Compound  Case  Theory  Remark  Transition-state energy (relative to the separated reactants) [eV]  Activation barrier (from the adsorbed state) [eV]  Shift of the transition-state energy by the inhibitor (inhibited less uninhibited surface, each at its best site) [eV]  Reaction energy (from the separated reactants to the separated products) [eV]
amorphous SiO₂ with 4.1 OH/nm²  reaction O-H* + HfCl4 → O-HfCl3* + HCl at a full inhibitor layer of acetic acid (bound by AcOH + OH* → C2H3O2* + H2O; 3.4 per nm²), 1.45 nm² cell  optB88-vdW//r2SCAN+rVV10  not checked against measurements; one patch of a glass that a learned potential made; the slab has a lower form  -0.19  1.17  0.50  -0.30